First-principles data

step in which adsorbed Ni(CH₂CHCH₂)₂ and adsorbed H react to give adsorbed Ni(CH₂CHCH₂) and adsorbed CH₃CHCH₂ on Ni(111)
functional: rev-vdW-DF2
remark: this method missed its lab check; the saddle is only one stage's, and another may be higher; DFT didn't follow the whole path
activation barrier from the separately adsorbed reactants: 1.10 eV

bare Mo(110), reaction Hf(NMe2)4 → C8H23HfN4* + H* (by C-H scission; Hf(NMe2)4 = tetrakis(dimethylamido)hafnium), 1.12 nm² cell
functional: RPBE//r2SCAN+rVV10
remark: r2SCAN+rVV10 missed its lab check on barriers
activation barrier (from the adsorbed state): 0.48 eV
transition-state energy (relative to the separated reactants): 0.40 eV

pristine (-111) facet of m-HfO₂, C atom (bonded to 2 H, C and Ga; C-C 1.53 Å, C-Ga 2.00 Å) of intact adsorbed GaEt3, areal coverage of 0.76 per square nanometer
functional: PBEsol ΔSCF on r2SCAN+rVV10 geometries
remark: not checked against measurements
core-level C 1s binding-energy shift (relative to C bonded to 2 H, C and Ga in gaseous GaEt3): -0.81 eV

otherwise H-covered Si(110), reaction SiH2CH3* → SiH* + CH4(g) (elimination from an adsorbed fragment; the group's CH3 leaves with one of its own H atoms) at two bonded surface atoms (Ge-SiH2CH3 and Ge-H), 1.25 nm² cell
functional: r2SCAN+rVV10
remark: not checked against measurements
reaction energy (to the separated products): 1.89 eV
reaction energy (to the adsorbed products, before desorption): 1.75 eV
desorption energy of the gaseous product: 0.15 eV

C₂H₅* dissociation to C₂H₄* + H* at the (0001) surface of ruthenium
functional: r2SCAN+rVV10//rev-vdW-DF2
remark: not checked against measurements
reaction energy (each species adsorbed separately): -0.55 eV

non-crystalline Si₃N₄ with 4.3 surface NH₂ and 4.3 surface NH per square nanometer, reaction NH2* + phenol → OPh* + NH3, 1.16 nm² supercell, gas pressure 10 Pa
functional: transition-state theory on ωB97M-V//r2SCAN+rVV10
remark: r2SCAN+rVV10 missed its lab check on sticking probabilities; its edge-sharing tetrahedra may be unusually reactive; one patch of a glass that a learned potential made; the slab has a lower form; with estimated vibrations
Arrhenius activation energy of the reaction from the adsorbed state (250 °C): 1.28 eV
log10 of the rate constant of the reaction from the adsorbed state in s⁻¹ (250 °C): 0.0
log10 of the reverse rate constant in s⁻¹ (250 °C): -1.6
log10 of the reaction probability per collision (250 °C): -8.2

C₂H₅ on Co(0001), 0.85 nm² of surface per periodic cell
functional: optB88-vdW//rev-vdW-DF2
remark: not checked against measurements
mean formation energy per adsorbate (1.2 per nm², against CH4(g) and H2(g)): 1.09 eV
mean formation energy per adsorbate (2.4 per nm², against CH4(g) and H2(g)): 1.08 eV
mean formation energy per adsorbate (3.5 per nm², against CH4(g) and H2(g)): 1.09 eV
mean formation energy per adsorbate (4.7 per nm², against CH4(g) and H2(g)): 1.10 eV
mean formation energy per adsorbate (5.9 per nm², against CH4(g) and H2(g)): 1.25 eV
mean formation energy per adsorbate (8.2 per nm², against CH4(g) and H2(g)): 1.52 eV

Sn₂Ni₂La [I4/mmm, No. 139], r²SCAN geometry
functional: LAK
ballistic conductance per area (across the (001) plane): 0.637 ×10¹⁵ S/m²
ballistic conductance per area (across the (100) plane): 0.564 ×10¹⁵ S/m²
ballistic conductance per area (across the (110) plane): 0.557 ×10¹⁵ S/m²
ballistic conductance per area (across the (101) plane): 0.606 ×10¹⁵ S/m²
ballistic conductance per area (across the (111) plane): 0.579 ×10¹⁵ S/m²